Calculated properties

Ba9Nb10O30 [P-1, #2], neutral vacant niobium site, Nb-rich by r2SCAN meta-GGA => E_f 2.26 eV
In2SnTe [I-42d, #122], neutral vacant indium site, In-rich by r2SCAN+rVV10 => E_f 1.45 eV
Cd2SiS4 [I-42m, #121], neutral vacant sulfur site, S-rich by HSE06 hybrid DFT => E_f 2.75 eV
Rh2Al5 [P63/mmc, #194], neutral vacant aluminum site, Al-rich by r2SCAN meta-GGA => E_f 2.00 eV